Simulation summary

## otherwise H-terminated Si(001)-2×1, band of the symmetric As-H stretch of AsH2 bonded to Ge (one mode per cell) at the reacting site after the step AsH3(g) → AsH2* + H* (at the two atoms of one dimer (bare Ge and bare Ge)), supercell cross-section 2.4 nm²
PBEsol results
remark: not checked against measurements; the product may have lower forms
per-cell infrared absorption intensity for light polarized normal to the surface: 0.2 km/mol

## F-for-O substitution in amorphous In-Zn oxide with 1 In to every 3 Zn, O site with nearest neighbors before doping at 1.97, 1.99, 2.06 Å (Zn) and 2.22 Å (In), EC − EF = 0, energies referred to ½F₂ and ½O₂
r2SCAN results
remark: a learned potential made the glass; not checked against measurements; one site in one model
E_f (q = +1): -1.20 eV

## zinc-blende GaAs [F-43m], vacancy on Ga's site, charge -3, no free-carrier scattering, 1e20 defects/cm³
r2SCAN + T-matrix and Boltzmann transport results
remark: this method missed its lab check on dopants that give free carriers; the defect's scattering is probably a little low; the change in the bonds probably reaches beyond the atoms calculated; a lower structure may have been missed; this charge state may not be the stable one
lattice thermal conductivity reduction at room temperature: 56 %
1/κ_defective − 1/κ_pristine at room temperature: 30 m K/kW

## low-density amorphous structure of InGaZnO₄ at 4.75 grams per cubic centimetre, O atom (of a hydroxyl; neighbours In at 2.12 Å (which has 5 O), In at 2.40 Å (5 O); H at 0.979 Å; 0.98 Å from the defect) at interstitial H (charge +1; as a hydroxyl; nearest metals In at 2.6 Å, In at 2.6 Å, In at 3.0 Å, Ga at 3.0 Å and Zn at 3.3 Å)
r2SCAN with half a core hole results
remark: such values missed their lab check; a learned potential made the glass
ΔE_onset (O K-edge XAS, relative to the same atom without the defect): 1.71 eV
shift of the intensity-weighted mean energy of the O K-edge absorption vs. the same atom with the defect absent: 1.11 eV

## amorphous 3:1:1 indium-gallium-zinc oxide, O atom (bonded to 2 Ga and 1 Zn; 3.48 Å from the defect) at an O vacancy holding one H (charge +1; as H on metal; the missing O was bonded to 2 In and 2 Zn; nearest metals Zn at 1.8 Å, In at 2.2 Å, Zn at 2.6 Å, In at 3.1 Å and Ga at 3.1 Å)
HSE06 on r2SCAN geometries results
remark: such values missed their lab check; a learned potential made the glass
¹⁷O quadrupolar coupling constant C_Q: 5.17 MHz

## amorphous Si₃N₄, surface groups: 4.3 NH₂/nm² + 4.3 NH/nm², H2 adsorbed on a full inhibitor layer of hexafluoroacetylacetone (enol) (bound by Hhfac + NH2* → C5HO2F6* + NH3; 1.7 per nm²), simulation cell cross-section 1.16 nm²
transition-state theory on r2SCAN+rVV10 results
remark: this method missed its lab check on layers' densities and losses; one patch of a glass that a learned potential made; the slab has a lower form
log10 of the pre-exponential for desorption of the adsorbed molecule without reaction, in s⁻¹, at 250 °C: 12.0
log10 of the rate constant for non-dissociative desorption in s⁻¹ at 150 °C: 12.4
log10 of the rate constant for non-dissociative desorption in s⁻¹ at 250 °C: 12.3
log10 of the rate constant for non-dissociative desorption in s⁻¹ at 350 °C: 12.3
log10 of the rate constant for non-dissociative desorption in s⁻¹ at 450 °C: 12.2

## normal-density amorphous SiO₂ generated by bond switching, one NH3 molecule, at rest in the lowest-energy site of one cell, centered 2.28 Å from the nearest atom of the pristine glass, shortest contact N–Si 2.03 Å
r2SCAN+rVV10 results
remark: the glass is a bond-switching model
ω_harm of the guest (highest mode, fixed host): 3520 cm-1
ω_harm of the guest (2nd highest mode, fixed host): 3520 cm-1
harmonic vibrational frequency of the guest's 3rd highest mode with the glass atoms frozen: 3410 cm-1
4th highest guest harmonic frequency in the frozen-host approximation: 1630 cm-1
5th highest guest harmonic frequency in the frozen-host approximation: 1630 cm-1
6th highest guest harmonic frequency in the frozen-host approximation: 1280 cm-1

## Si-Si bond-breaking attack of OH⁻(aq) on the Si(SiH₃)(OH)₂-SiH₃ cluster model of silicon, 3 extra explicit H2O, [etchant] = 1 M, associative pathway
LC-ωPBE-D3(BJ)/SMD//B3LYP-D4 results
remark: this method missed its lab check
ΔG of the reactant complex vs. separated reactants (25 °C): -4.4 kJ mol⁻¹
first transition-state free energy referenced to the reactants at infinite separation (silicon–oxygen bond formation, 25 °C): 41.5 kJ mol⁻¹
Gibbs free energy of the first intermediate (adduct) relative to the separated reactants at 25 °C: 21.7 kJ mol⁻¹
relative Gibbs energy of TS2 (Si-Si cleavage, 25 °C, separated reactants = 0): 26.5 kJ mol⁻¹
relative Gibbs energy ΔG of INT2 (bond cleaved, incoming group bound to the central atom, 25 °C, separated reactants as zero): -4.6 kJ mol⁻¹
free energy of the third activated complex (H transfer) relative to the sum of the individual reactant free energies at 25 °C: 3.9 kJ mol⁻¹